r²SCAN+rVV10 predicts that the calcium chromium ruthenium oxide Ca2CrRuO6 [P21/c, No. 14] has a calculated least direct gap of 0.60 eV.
r²SCAN+rVV10 predicts that orthorhombic TaICl$_3$ [No. 71] has a volume of 28 Å³ per atom.
HSE06 predicts that CsSiF5 [Imm2] has a calculated band gap of 8.5 eV.
r2SCAN gives cubic FeIr$_3$ [No. 221] a volume of 14 Å³ per atom.
r2SCAN gives orthorhombic CeIrSi$_2$ [No. 63] a net moment of 0.0 μB per atom.
r²SCAN+rVV10 gives orthorhombic TiSi$_2$S$_4$Br$_3$ [No. 74] a net moment of 0.0 μB per atom.
r2SCAN gives tetragonal ScNi$_2$Ge$_2$ [No. 139] a net moment of 0.0 μB per atom.
PBE gives rhombohedral LiAl$_2$B$_6$ [No. 166] a bulk modulus of 175 GPa.